Crystal & Space group & System & Functional & Remark & Result \\
\hline
MoPt2Cu & P4/mmm & W_Mo defect, 1 in 8 & PET-MAD-S 1.6 (machine-learned potential) & - & energy of substitution 0.10 eV \\
Ir3Co4Ag & P2/m & Fe_Co defect (site 1 of 3), 1 in 16 & r2SCAN meta-GGA & - & energy of substitution -0.37 eV \\
ScAu2Zn2Ga & P-3m1 & - & SevenNet-l3i5 (machine-learned potential) & without LO-TO splitting & highest phonon wavenumber at q = 0 (without LO–TO splitting) 201 1/cm \\
Y6FeSb2 & P-62m & - & DFT-LDA & - & electronic DOS in a window of about ±0.4 eV centered on the Fermi energy 1.105 states/eV per atom; highest spin magnetic moment among all atomic sites 0.006 Bohr magnetons \\
Sr3CaAg4 & P4/mmm & neutral Sr vacancy (site 2 of 3), 32-atom cell & SCAN+rVV10 & - & electronic DOS in a window of about ±0.4 eV centered on the Fermi energy 0.633 states/eV per atom \\
Sr2SnS3 & C2/c & (110) slab, 10.8 Å film & DFT (PBEsol) & - & valence band maximum below the vacuum level 4.09 eV \\
Ni7SiAl8 & Cmmm & middle pair & HSE06 hybrid DFT & doubtful: it includes the strain energy of another functional's geometry & E_int of the pair (< 0 for attraction) 0.354 eV \\
Cd5ZnSTe5 & P3m1 & In_Cd defect (site 4 of 5), 1 in 15 & optB88-vdW & doubtful: the moment doesn't fit the electron count, so bands are partly filled on this k-mesh & theoretical largest energy gap near the Fermi level 0.278 eV; theoretical energy gap between occupied and unoccupied states 0.000 eV \\
HgGeSb2 & I-42d & Al_Ge defect, 1 in 10 & r2SCAN meta-GGA & - & cell parameter a 6.375 Å; unit-cell edge length c 12.40 Å; average bond length at the dopant site (4 nearest neighbors) 2.668 Å; relative change in volume per atom -0.122 % \\
CoPt2Al4 & C2/m & - & HSE06 hybrid DFT & - & electronic DOS in a window of about ±0.4 eV centered on the Fermi energy 0.138 states/eV per atom \\
In3Al3N5P & Cm & - & HSE06 hybrid DFT & - & theoretical energy gap between occupied and unoccupied states 0.000 eV \\
ordered CsBr0.6I0.4 & C2/m & F_i⁰ defect, 30-atom cell & r2SCAN meta-GGA & - & largest host-atom relaxation distance 0.570 Å \\
ZrTi2Sn2S10 & P3m1 & O_i⁰ defect, 45-atom cell & HSE06+D3(BJ) & - & theoretical largest energy gap near the Fermi level 0.996 eV; theoretical energy gap between occupied and unoccupied states 0.996 eV \\
Cd2Zn4S5Se & Cm & V_Cd⁰ defect (next to 2 S and 2 Se), 36-atom cell & HSE06 hybrid DFT & - & average outward displacement of the defect's nearest neighbors -0.365 Å; largest host-atom relaxation distance 0.764 Å \\
Fe4Ni & R-3m & - & EAM (force field) & without LO-TO splitting & highest phonon wavenumber at q = 0 (without LO–TO splitting) 424 1/cm \\
Hf3PtS8 & - & sheet & HSE06 hybrid DFT & - & valence band maximum below the vacuum level 6.84 eV \\
CaHgI2 & R-3m & (11-20) surface, 6.6 Å film & WC & - & electron affinity χ 1.84 eV \\
manganese aluminum & P4/mmm & Au_Al defect, 1 in 16 & SOGGA & doubtful: it includes the strain energy of another functional's geometry & energy of substitution 0.80 eV \\
Ga4NP2Sb & Fmm2 & - & DFT (PBEsol) & doubtful & me* 0.08 m_0 \\
TiNi2Al5 & I4/mmm & C_i⁰ defect, 32-atom cell & r2SCAN meta-GGA & - & electronic DOS in a window of about ±0.4 eV centered on the Fermi energy 0.302 states/eV per atom \\
Ta2RuNiSn2 & I-42d & (110) slab, 8.6 Å film & LAK & - & work function 4.34 eV \\
KAlTi2O6 & C2/c & (100) slab, 8.4 Å film & DFT (PBEsol) & - & valence band maximum below the vacuum level 4.83 eV \\
TiTaSb & I4/mmm & - & HSE06 hybrid DFT & - & theoretical band gap Eg 0.00 eV \\
PtGeTe & P213 & neutral Ge vacancy, 24-atom cell & r2SCAN meta-GGA & - & average outward displacement of the defect's nearest neighbors -0.007 Å; largest host-atom relaxation distance 0.321 Å \\
Na2SrSnCl6 & R3 & Ca substituting for Na (site 1 of 2), 1 in 8 & DFT (PBEsol) & - & total spin moment ms of the cell 1 Bohr magnetons; highest spin magnetic moment among all atomic sites 0.111 Bohr magnetons \\
W5Ta2Mo2 & Immm & - & WC & doubtful: it includes the strain energy of another functional's geometry & mixing energy relative to W5Mo4 and W5Ta4 in the I4/mmm structure -70.45 meV atom⁻¹ \\
InAlBSb3 & Imm2 & - & DFT-LDA & - & electronic DOS in a window of about ±0.4 eV centered on the Fermi energy 0.112 states/eV per atom \\
ordered Sc2S2.5Se0.5 & C2/m & Ca_Sc defect (next to 5 S and 1 Se), 12.5% Ca & r2SCAN meta-GGA & - & theoretical largest energy gap near the Fermi level 0.224 eV; theoretical energy gap between occupied and unoccupied states 0.000 eV \\
Ge3Te4 & C2/m & - & PET-OMat-S (machine-learned potential) & - & ΔHf -0.03 eV per atom \\
MgYAl & P31m & Ge_Al defect (next to 3 Mg and 6 Y), 1 in 9 & r2SCAN meta-GGA & - & cell parameter a 7.343 Å; unit-cell edge length c 4.526 Å; average bond length at the dopant site (9 nearest neighbors) 3.025 Å; relative change in volume per atom -1.018 % \\
Rb2RhF6 & P-3m1 & (11-20) surface, 11.8 Å film & HSE06 hybrid DFT & - & net spin moment 0.11 Bohr magnetons per atom \\
Co2PtNi2 & - & (001) film, about 8 Å thick ({110} on the underlying tetragonal axes), with Fe for the outermost Co & HISS & - & net spin moment 1.58 Bohr magnetons per atom \\